{"compound": "hexagonal GaAgZr", "space_group": "P-6m2", "system": "cell parameters taken from ZrAgAl", "method": "DFT-r2SCAN", "near-Fermi-level density of states (DOS, window half-width ≈ 0.2 eV) [states/eV per atom]": 0.592, "Fermi velocity averaged over the Fermi surface [10⁵ m/s]": 4.090, "polarization-averaged intraband plasma energy [eV]": 3.970, "bare in-plane plasma frequency ωp,ab [eV]": 3.286, "ωp ∥ c [eV]": 5.068, "directionally averaged resistivity–mean free path product [10⁻¹⁶ Ω m²]": 14.82}
{"compound": "tetragonal SnInNi", "space_group": "I4/mmm", "system": "cell parameters taken from NiAuSn", "method": "WC", "near-Fermi-level density of states (DOS, window half-width ≈ 0.2 eV) [states/eV per atom]": 0.358}
{"compound": "NbIr", "space_group": "P4/mmm", "system": "-1.5% uniaxial strain along [100]", "method": "DFT (LDA)", "near-Fermi-level density of states (DOS, window half-width ≈ 0.2 eV) [states/eV per atom]": 0.814, "Fermi velocity averaged over the Fermi surface [10⁵ m/s]": 6.338, "energy difference ΔE with respect to the unstrained lattice [meV atom⁻¹]": 4.598, "uniaxial stress σ (positive in tension) [GPa]": -6.045}
{"compound": "cubic titanium monophosphide (TiP)", "space_group": "Fm-3m", "method": "TASK", "near-Fermi-level density of states (DOS, window half-width ≈ 0.2 eV) [states/eV per atom]": 0.616, "Fermi velocity averaged over the Fermi surface [10⁵ m/s]": 5.669}
{"compound": "trigonal W2ZrTa3C3", "space_group": "P3m1", "method": "DFT-PBEsol", "near-Fermi-level density of states (DOS, window half-width ≈ 0.2 eV) [states/eV per atom]": 0.481}
{"compound": "tetragonal InZn3", "space_group": "I4/mmm", "method": "r2SCAN+SOC", "near-Fermi-level density of states (DOS, window half-width ≈ 0.2 eV) [states/eV per atom]": 0.286}
{"compound": "Y3Sb2Te", "space_group": "P-3m1", "method": "WC", "near-Fermi-level density of states (DOS, window half-width ≈ 0.2 eV) [states/eV per atom]": 0.311}
{"compound": "cubic InY3N", "space_group": "Pm-3m", "system": "(001) plane strained biaxially by +1.5%", "method": "DFT-HSE06", "near-Fermi-level density of states (DOS, window half-width ≈ 0.2 eV) [states/eV per atom]": 0.363, "energy difference ΔE with respect to the unstrained lattice [meV atom⁻¹]": 6.189, "half-trace of the in-plane stress tensor (compression negative) [GPa]": 2.892}
{"compound": "LaSb2B2N", "space_group": "I4/mmm", "method": "DFT-HSE06", "near-Fermi-level density of states (DOS, window half-width ≈ 0.2 eV) [states/eV per atom]": 0.245}
{"compound": "monoclinic Al2Mo3Hf2Ta", "space_group": "C2", "method": "rVV10", "near-Fermi-level density of states (DOS, window half-width ≈ 0.2 eV) [states/eV per atom]": 1.101}
{"compound": "cubic Cu4AuHf", "space_group": "F-43m", "method": "MS-B86bl", "near-Fermi-level density of states (DOS, window half-width ≈ 0.2 eV) [states/eV per atom]": 0.511}
{"compound": "tetragonal Pd5MgSe", "space_group": "P4/mmm", "system": "cell parameters taken from MgPd5Te", "method": "MS-B86bl", "near-Fermi-level density of states (DOS, window half-width ≈ 0.2 eV) [states/eV per atom]": 0.299}
{"compound": "orthorhombic InCu2BaS4", "space_group": "I222", "method": "WC", "near-Fermi-level density of states (DOS, window half-width ≈ 0.2 eV) [states/eV per atom]": 0.412}
{"compound": "cubic AgZr3", "space_group": "Pm-3n", "system": "cell parameters taken from Zr3Zn", "method": "TPSS", "near-Fermi-level density of states (DOS, window half-width ≈ 0.2 eV) [states/eV per atom]": 1.299}
{"compound": "rhombohedral Sn2Mg", "space_group": "R-3m", "method": "vdW-DF2", "near-Fermi-level density of states (DOS, window half-width ≈ 0.2 eV) [states/eV per atom]": 0.350, "Fermi velocity averaged over the Fermi surface [10⁵ m/s]": 6.481}
{"compound": "tetragonal VTiSi", "space_group": "P4/nmm", "system": "-2% uniaxial strain parallel to [100]", "method": "DFT-PBEsol", "near-Fermi-level density of states (DOS, window half-width ≈ 0.2 eV) [states/eV per atom]": 0.525, "energy difference ΔE with respect to the unstrained lattice [meV atom⁻¹]": -0.462, "uniaxial stress σ (positive in tension) [GPa]": 0.642}